Q: What does PBEsol on HSE06 geometries give for the Ge_Si-Si_N associate in beta-silicon nitride (charge +2, spin 1/2, on the N site with 3 Si at a mean 1.74 Å, about Cs symmetry, nucleus: N with 3 Si at 1.73 Å, 5.39 Å from the atom with the most spin, mean of 2 alike)?
A: The isotropic hyperfine parameter A_iso of ¹⁴N is 1.17 MHz, the ¹⁴N anisotropic hyperfine constant b (A∥ = a + 2b) is 0.31 MHz, the ¹⁴N nuclear quadrupole coupling constant is -2.15 MHz and the Voronoi spin population of the atom is 0.005 electrons.

Task: estimate the r2SCAN on HSE06 geometries result for the Mg_B-N_B associate in h-boron nitride [P63/mmc, #194] (at the measured lattice, charge 0, spin 1/2, about C1 symmetry, nucleus: N with 1 N at 1.31 Å, 1 B at 1.44 Å and 1 Mg at 1.94 Å, 1.31 Å from the atom with the most spin) (remark: in a test radical the isotropic part was over 25% off the all-electron value).
Answer: isotropic hyperfine parameter A_iso of ¹⁴N 10.9 MHz and ¹⁴N anisotropic hyperfine constant b (A∥ = a + 2b) 10.7 MHz

Task: estimate the DD-PBE0 on HSE06 geometries result for Ge on Al's site next to a vacancy of N in wurtzite AlN [P63mc] (charge +1, spin 1/2, about Cs symmetry, nucleus: N with 3 Al at 1.89 to 1.91 Å and 1 Ge at 1.93 Å, 1.93 Å from the atom with the most spin).
Answer: isotropic hyperfine parameter A_iso of ¹⁴N 18.9 MHz, ¹⁴N anisotropic hyperfine constant b (A∥ = a + 2b) 2.99 MHz, ¹⁴N nuclear quadrupole coupling constant 1.65 MHz and Voronoi spin population of the atom 0.060 electrons

Task: estimate the DD-PBE0 on HSE06 geometries result for Pb_Ga in alpha-gallium nitride (charge 0, spin 1/2, about C3v symmetry, nucleus: N with 3 Ga at 1.92 Å and 1 Pb at 2.25 Å, with the most spin).
Answer: isotropic hyperfine parameter A_iso of ¹⁴N 56.2 MHz, ¹⁴N anisotropic hyperfine constant b (A∥ = a + 2b) 9.70 MHz, ¹⁴N nuclear quadrupole coupling constant -0.07 MHz and Voronoi spin population of the atom 0.188 electrons

Task: estimate the HSE06 hybrid DFT result for Cr_Si in sinoite (disilicon dinitride oxide) (charge 0, spin 1, about C1 symmetry, nucleus: N with 2 Si at 1.71 Å and 1 Cr at 1.83 Å, 1.83 Å from the atom with the most spin).
Answer: isotropic hyperfine parameter A_iso of ¹⁴N -4.92 MHz, ¹⁴N anisotropic hyperfine constant b (A∥ = a + 2b) -0.95 MHz, ¹⁴N nuclear quadrupole coupling constant -1.55 MHz, ηQ 0.10, Voronoi spin population of the atom 0.016 electrons and Ns↑ − Ns↓ in the atom's PAW sphere -0.003 electrons